First-principles data

We ran HSE06 + transition-state theory with a kT/h prefactor on an intact C-O bond near the SiO₂/4H-SiC interface on the (11̄00) face (0.4 Å into the amorphous SiO2 from interface 1, total charge 0, reaction: C-O + H2 → C-H + H-O) (remark: one path at one site in one model; may include a change elsewhere in the stack; not checked against measurements) and found that its common logarithm of the forward rate coefficient in s⁻¹, with zero-point correction, at 125 °C is -19.9, its common logarithm of the forward rate coefficient in s⁻¹, with zero-point correction, at 400 °C is -6.3, its log10 of the ZPE-corrected reverse rate constant in s⁻¹ at 125 °C is -38.1 and its log10 of the ZPE-corrected reverse rate constant in s⁻¹ at 400 °C is -17.0. When an N dangling bond (backed by two Si) near the interface of nitrided SiO2 on Si(110) (0.3 Å into the amorphous SiO2 from interface 2, total charge 0, reaction: N-H + H′2 → N-H′ + HH′) is calculated with r2SCAN + transition-state theory with a kT/h prefactor (remark: one path at one site in one model; the same calculation in HSE06 missed its lab check), the common logarithm of the forward rate coefficient in s⁻¹, with zero-point correction, at 125 °C is -27.2, the common logarithm of the forward rate coefficient in s⁻¹, with zero-point correction, at 400 °C is -10.6, the log10 of the ZPE-corrected reverse rate constant in s⁻¹ at 125 °C is -27.2 and the log10 of the ZPE-corrected reverse rate constant in s⁻¹ at 400 °C is -10.6. When a Ge dangling bond (backed by three O) near the interface of GeO2 on Ge(001) (3.7 Å into the amorphous GeO2 from interface 2, total charge 0, reaction: Ge• + HF → Ge-F + H) is calculated with LC-ωPBE + transition-state theory with a kT/h prefactor (remark: one path at one site in one model; the path isn't fully converged; not checked against measurements), the common logarithm of the forward rate coefficient in s⁻¹, with zero-point correction, at 125 °C is -8.0, the common logarithm of the forward rate coefficient in s⁻¹, with zero-point correction, at 400 °C is 0.8, the log10 of the ZPE-corrected reverse rate constant in s⁻¹ at 125 °C is 2.3 and the log10 of the ZPE-corrected reverse rate constant in s⁻¹ at 400 °C is 6.9.